{"formula": "Ag4CaHg2Sr5", "sg": "C2/m", "xc": "DFT-HSE06", "electronic density of states near the Fermi level (within about 0.4 eV) [states/eV per atom]": 0.675}